Within r2SCAN meta-GGA, the orthorhombic Pd2NiTe2(010) surface (Ibam) is found to have a r2SCAN-calculated hydrogen adsorption energy ΔE_H of 0.43 eV, a r2SCAN Ead(OOH) of 4.557 eV and a r2SCAN adsorption energy of H relative to that of OOH of -4.13 eV.
orthorhombic Nb4TaC5 (Immm) was studied in r2SCAN meta-GGA, where its r2SCAN-calculated hydrogen adsorption energy ΔE_H equals 0.01 eV.
Within r2SCAN meta-GGA, the rhombohedral Pd17Ba2(10-11) surface (R-3m) is found to have a r2SCAN-calculated hydrogen adsorption energy ΔE_H of -0.70 eV, a r2SCAN-calculated oxygen adsorption energy ΔE_O of 0.68 eV and a difference in adsorption energies (H minus O) at the r²SCAN level of -1.38 eV.
The (110) surface of Ta5GaSn2 (I4/mcm) was studied in r2SCAN meta-GGA, where its r2SCAN-calculated hydrogen adsorption energy ΔE_H equals -1.211 eV.
Within r2SCAN meta-GGA, the tetragonal Hf4NaN5(001) surface (I4/m) (slab: large) is found to have a r2SCAN-calculated hydrogen adsorption energy ΔE_H of -0.27 eV.
the hexagonal InPtTm(11-21) surface (P-62m) was studied in r2SCAN meta-GGA, where its r2SCAN-calculated hydrogen adsorption energy ΔE_H equals -0.585 eV, its r2SCAN Ead(CO) equals -1.30 eV and its r2SCAN adsorption energy of H relative to that of CO equals 0.72 eV.
Within r2SCAN meta-GGA, the tetragonal Rh2HoGe2(001) surface (I4/mmm) (slab: large) is found to have a r2SCAN-calculated hydrogen adsorption energy ΔE_H of -0.17 eV, a r2SCAN Ead(CO) of -1.253 eV and a r2SCAN adsorption energy of H relative to that of CO of 1.08 eV.
Within r2SCAN meta-GGA, the monoclinic Ir2La5O12(11-2) surface (C2/m) is found to have a r2SCAN-calculated hydrogen adsorption energy ΔE_H of -1.01 eV.